compound, system, theory, remark, isotropic ¹⁷⁷Hf hyperfine coupling a [MHz], axial ¹⁷⁷Hf hyperfine coupling b (A∥ = a + 2b) [MHz]
baddeleyite-type HfO2, "interstitial B atom, charge 0, spin 1/2, about C1 symmetry, nucleus: Hf with 7 O at 2.04 to 2.24 Å, 3.22 Å from the atom with the most spin", PBEsol on HSE06 geometries, "hardly checked against measurements for such a metal; this charge is never the stable one; the orbital term is left out, and may be large; the isotropic part lacks core polarization", 24.0, 1.09